DFT results

r²SCAN gives the (010) surface of LaRhHg in Cmcm a work function of 4.26 eV.
r²SCAN predicts that PdIn2 (211) in Fm-3m, cubic has a work function of 4.01 eV.
r²SCAN predicts that La4In (310) in I4/m, tetragonal has a work function of 2.84 eV.
r²SCAN predicts that MnNi2 (001) in I41/amd, tetragonal has a work function of 4.52 eV.
r²SCAN predicts that LiAg2F4 (111) in Fddd, orthorhombic has a work function of 6.22 eV.
r²SCAN gives Mn5Ir (010) in Cmmm, orthorhombic a work function of 4.24 eV.
r²SCAN gives Ir2HfIn (213) in I4/mmm, tetragonal a work function of 4.37 eV.
r²SCAN gives Ti4NiBi2 (110) in I4/mcm, tetragonal a work function of 4.68 eV.